Q: What does PET-MAD-S 1.6 (machine-learned potential) give for PoSe (space group P4/mmm) (remark: doubtful: the cell and its end members may not have kept one structure)?
A: The ΔH_mix from the Pm-3m end members Po and Se is -12.17 meV per atom.